| Formula | Symmetry | Case | experimental value | Theory | Remark | Result |
|---|---|---|---|---|---|---|
| Sm2MgPtO6 | No. 14 | (111) slab | - | DFT-r2SCAN | 4f levels left out | ionisation energy 5.3 eV |
| Hg4BeSe5 | No. 82 | (210) slab | - | DFT-r2SCAN | - | surface energy per unit area 0.2 J m⁻² |
| La2CF | R-3m | - | - | DFT-r2SCAN | - | modulus of rigidity (G) 43 GPa; tensile modulus 109 GPa |
| Y3Ru | No. 62 | - | - | DFT-PBEsol | - | volume 26 Å^3/atom |
| LaRu2Al2B | No. 123 | - | - | DFT-r2SCAN | - | ρ 6.68 g cm⁻³; E_hull (compound itself excluded from the hull) -29 meV/atom; cohesive energy (E_coh) 5.67 eV/atom; density of states at the Fermi level 0.32 per eV per atom |
| Y2PdSe | No. 166 | - | - | r2SCAN+rVV10 | - | ωp (E ∥ a) 3.21 eV; b-axis plasma energy ħω_p 3.21 eV; plasma frequency along the c axis 3.43 eV; largest principal plasma frequency 3.43 eV |
| Cd2GeS4 | No. 121 | - | - | r2SCAN+rVV10 | - | modulus of rigidity (G) 14 GPa; tensile modulus 36 GPa |
| ZrMo7 | Im-3m | (110) surface | - | DFT-r2SCAN | - | surface energy per unit area 2.8 J m⁻² |
| MnFeGa2 | No. 123 | - | - | r2SCAN+DMFT at 600 K with a fixed double counting, paramagnetic, with an assumed rate for phonons | - | ρ_DMFT(600 K) 161 μΩ·cm; S (DMFT, 600 K) -4 μV K⁻¹ |
| Bi2Te3 | R-3m | - | thermal conductivity 2 W/(m K) (300 K) | Boltzmann equation in r2SCAN+rVV10 | relaxed again to a volume 8% larger than its try's | fractional contribution of intermode tunnelling to κph at T = 300 K from the phonon Boltzmann equation in r2SCAN 5.17 %; κL anisotropy (max/min) at 300 K from the r²SCAN phonon BTE 2.92; minimum over directions of the lattice thermal conductivity (LTC) at 300 K using r²SCAN with a dispersion correction 0.751 W/m-K; mode-averaged phonon linewidth normalized by frequency at 300 K in r2SCAN with van der Waals corrections 2.1 %; r2SCAN BTE lattice thermal conductivity at 300 K, averaged over x, y and z 1.71 W/m-K |
| CuCdAlS3 | No. 21 | carriers: holes | - | HSE06 with spin-orbit coupling where it matters, at 300 K | - | HSE06 density-of-states hole mass mdh 3.12 mₑ |
| Zn3Ti2O7 | No. 36 | - | - | DFT-HSE06 | - | computed band gap 4.2 eV |
| CdAlSbS | No. 160 | - | - | r2SCAN with spin-orbit coupling | - | VBM spin splitting (r2SCAN) 0.000 meV; r²SCAN linear spin-splitting constant α_VBM 0.01 eV Å; Rashba character of the spin texture around the valence band maximum in r²SCAN 0.00 %; CBM spin splitting (r2SCAN) 0.000 meV; linear spin-splitting coefficient at the conduction band minimum (r2SCAN) 0.17 eV Å |
| CdCN2 | No. 166 | - | - | DD-RSH-CAM with spin-orbit coupling | - | computed minimum direct energy gap less the fundamental gap with the dielectric-dependent range-separated hybrid DD-RSH-CAM 0.02 eV |
| Hf3FeCo8 | R3m | - | - | DFT-r2SCAN | - | ρ 11.19 g cm⁻³; E_hull (compound itself excluded from the hull) 47 meV/atom; cohesive energy (E_coh) 5.35 eV/atom; density of states at the Fermi level 0.65 per eV per atom |
| WOI2Br | No. 12 | - | - | DFT-HSE06 | - | computed band gap 1.1 eV |
| Ca2AlTaO6 | P21/c | - | - | DFT-r2SCAN | - | formation energy per atom -3.4 eV/atom |
| CaCl2 | No. 60 | - | - | DFT-r2SCAN | - | modulus of rigidity (G) 12 GPa; tensile modulus 32 GPa |
| TbCu3S3 | No. 148 | - | - | DFT-r2SCAN | - | volume 18 Å^3/atom |
| MgZrN2 | No. 156 | (11-20) slab | - | DFT-r2SCAN | - | surface energy per unit area 1.9 J m⁻² |
| Na4Cu3FeO8 | R-3m | - | - | DFT-r2SCAN | - | modulus of rigidity (G) 79 GPa; tensile modulus 197 GPa |
| ScO | No. 59 | (031) slab | - | DFT-r2SCAN | - | vacuum work function 3.3 eV |
| AgCuHgGeTe4 | No. 82 | - | - | DFT-HSE06 | without spin-orbit coupling | computed band gap 0.2 eV |
| AgCo4InSe8 | No. 216 | - | - | DFT-HSE06 | - | computed Eg^dir 1.55 eV |
| Tm2MgGe2 | No. 127 | (221) slab | - | DFT-r2SCAN | - | surface energy per unit area 1.4 J m⁻² |
| CaYO2(O2) | No. 8 | - | - | DFT-r2SCAN | - | highest magnetic moment on any atom 0.31 μ_B; saturation magnetization 0.00 T; FM stabilisation energy against the most favourable competing order -2 meV per magnetic atom |
| Ag2ZnIn2S5 | No. 20 | temperature: 900, bands: hse06, carriers: holes, doping: 19 | - | r2SCAN's bands fitted to HSE06's (with spin-orbit coupling) | - | HSE06+SOC band gap of the bands used 1.72 eV |
| Pu2Si3 | No. 69 | wavelength: 555, thickness: 200 | - | DFT-r2SCAN | - | b* 2; C*ab 2; α_sol (flat surface) 50 %; visible light transmittance of a film 200 nm thick 0.00 %; bandwidth of hyperbolic dispersion 0.00 eV; polarization contrast in reflectance at 555 nm 5 points |
| Sn3Te4 | R-3m | - | - | vdW-DF3-opt2 | - | volume 32 Å^3/atom |
| Ta5Si3N | P63/mcm | - | - | DFT-r2SCAN | - | volume 14 Å^3/atom |
| Zr6C5 | No. 12 | - | - | DFT-r2SCAN | - | formation energy per atom -1.0 eV/atom |
| CaAg2SiSe4 | No. 23 | gap: own, wavelength: 589, thickness: 500 | - | r2SCAN with independent particles and r2SCANh's gap | - | spread in the absorption edge across light polarizations 0.19 eV; optical absorption coefficient α at 589 nm 0.22 per μm; photovoltaic efficiency limit for an absorber thickness of 500 nm 5.7 %; IPA optical dielectric constant 6.56 |